First-principles data

Ca₄In₂O (No. 141), Sr(Ca) defect (13-fold site), substitution level 1/16 by r2SCAN+rVV10 (remark: doubtful: it includes the strain energy of another functional's geometry) → substitution energy 0.35 eV
AuAlS2 (Ibam), Si substituting for Al, 1 in 8 by HSE06+D3(BJ) (remark: doubtful: it includes the strain energy of another functional's geometry) → substitution energy 3.19 eV
ZnSnAsSb (No. 24), In(Sn) defect, substitution level 1/8 by N12 → substitution energy 0.19 eV
Sn₃Pt₂S₁₀ (No. 12), As(S) defect (site 1 of 5), substitution level 1/30 by MACE-MPA-0+D3(BJ) (machine-learned potential) → substitution energy 1.69 eV
purple plague (AuAl₂), Ag(Au) defect, substitution level 1/8 by SOGGA11 → substitution energy 1.56 eV
BaV₃O₈ (No. 11), K(Ba) defect, substitution level 1/4 by PBEsol → substitution energy 2.75 eV
Ga5P3Se3 (Pm), Cl substituting for Se (3-fold site), 1 in 9 by LDA (remark: doubtful: it includes the strain energy of another functional's geometry) → substitution energy 0.54 eV
Zn₄S₂SeTe (No. 115), O(S) defect, substitution level 1/8 by SevenNet-0+D3(BJ) (machine-learned potential) → substitution energy -0.28 eV
AgCuHgGeS₄ (No. 82), Ni(Cu) defect, substitution level 1/4 by r2SCAN → substitution energy 0.55 eV
Ca₃Ag₈ (No. 229), In(Ag) defect (6-fold site), substitution level 1/32 by PET-MAD-S 1.6 (machine-learned potential) → substitution energy -0.26 eV
Ga₃AlSiO₈ (No. 8), Cl(O) defect (site 2 of 8), substitution level 1/16 by r2SCAN → substitution energy 6.18 eV
CaAg₂In₂ (No. 69), Mg(In) defect (5-fold site), substitution level 1/12 by SG4 (remark: doubtful: it includes the strain energy of another functional's geometry) → substitution energy 0.33 eV
TlBr2I (P63/mmc), S substituting for I, 1 in 8 by PBEsol → substitution energy 1.96 eV
SnGe₃Te₄ (No. 160), Al(Ge) defect, substitution level 1/12 by SevenNet-0 (machine-learned potential) → substitution energy -0.13 eV
MgTiPdIn (P4mm), Cd substituting for In, 1 in 8 by r2SCAN+SOC → substitution energy 0.19 eV
HfTiInAl (No. 99), Nb(Hf) defect, substitution level 1/8 by r2SCAN → substitution energy 0.07 eV
Sc₃InGaN₅ (No. 160), Ge(In) defect, substitution level 1/4 by r2SCAN (remark: doubtful) → substitution energy 0.73 eV
MgZn3SSe3 (Cm), Au substituting for Mg, 1 in 4 by rev-vdW-DF2 (remark: doubtful: it includes the strain energy of another functional's geometry) → substitution energy 3.73 eV
Nb₅Se₄ (No. 87), Y(Nb) defect (7-fold site), substitution level 1/15 by r2SCAN+SOC (remark: doubtful: it includes the strain energy of another functional's geometry) → substitution energy -1.16 eV
A15 V₃Sn, Sb(Sn) defect, substitution level 1/8 by PET-MAD-S 1.6 (machine-learned potential) → substitution energy -0.63 eV
CaF2 (Pnma), Ce substituting for Ca, 1 in 8 by PBEsol → substitution energy 2.72 eV
HgZn₂Te₃ (No. 6), Sb(Zn) defect (site 4 of 4), substitution level 1/8 by PBEsol (remark: doubtful) → substitution energy 2.27 eV
MoPt₃ (No. 123), Mn(Mo) defect, substitution level 1/9 by HSE06 → substitution energy -0.44 eV
SrPt4In (F-43m), Tl substituting for In, 1 in 4 by LDA → substitution energy 0.35 eV
BaAuCu (P-6m2), Pt substituting for Au, 1 in 8 by PET-OMat-S (machine-learned potential) → substitution energy -0.02 eV
Sb4O5Cl2 (P21/c), Se substituting for Cl, 1 in 8 by r2SCAN+D3(BJ) (remark: doubtful: it includes the strain energy of another functional's geometry) → substitution energy 2.50 eV
W3SnS4Se4 (Pm), As substituting for S (site 1 of 4), 1 in 8 by rev-vdW-DF2 (remark: doubtful: it includes the strain energy of another functional's geometry) → substitution energy 2.00 eV
VWGeSi₃ (No. 38), Mo(W) defect, substitution level 1/6 by HSE06 → substitution energy -0.49 eV
Ir3Si2 (P-3m1), Cu substituting for Ir (11-fold site), 1 in 18 by r2SCAN → substitution energy 1.64 eV
chalcopyrite CdSiAs2 (I-42d), Be substituting for Cd, 1 in 8 by rSCAN (remark: doubtful: it includes the strain energy of another functional's geometry) → substitution energy 0.30 eV
Cu₂CdSiS₃Te (No. 8), As(S) defect (site 1 of 2), substitution level 1/12 by HSE06 → substitution energy 1.85 eV
TaNb2C3 (C2/m), P substituting for C (site 1 of 2), 1 in 18 by MACE-MPA-0 (machine-learned potential) → substitution energy 0.80 eV